As measured, Ti (P63/mmc) has a work function of 4.45 eV (photoelectric). Calculations on the omega-phase titanium(11-20) surface (11.3 Å film) with PBEsol yield a work function of 4.5 eV.

Calculations on the ferroelectric lithium metatantalate(11-20) surface (R3c) (5.1 Å film) with HSE06@PBE yield an electron affinity of 1.8 eV.

Calculations on the point defect Al_Si (next to 3 Ge, 2 Si and 5 W) in orthorhombic W3GeSi5 (Fmm2) (1 in 15) with PBEsol yield a lattice constant a of 4.556 Å, a lattice constant b of 13.67 Å, a lattice constant c of 7.912 Å, a mean distance from the doped site to its 10 nearest neighbours of 2.651 Å and a change in volume per atom of 0.555 %.

With SevenNet-l3i5 (machine-learned potential), we obtain for the neutral point defect O_i in rock-salt magnesium selenide (32-atom cell, Se-rich) a formation energy of -0.7 eV.

With HSE06, we obtain for a freestanding sheet of ordered SnSe0.5S1.5 an ionization energy of 7.1 eV.

Calculations on the point defect As_Sn in hexagonal BiSnCu2 (P-6m2) (1 in 8) with PBE yield a substitution energy of 0.2 eV.

With PBE, we obtain for rhombohedral ordered Hf0.5Zr0.5NiSn (R3m) a bulk modulus of 124 GPa.

With PBEsol, we obtain for monoclinic ordered Ge0.6Si0.4 (Cm) a lattice constant a of 6.838 Å, a lattice constant b of 3.948 Å and a lattice constant c of 16.27 Å.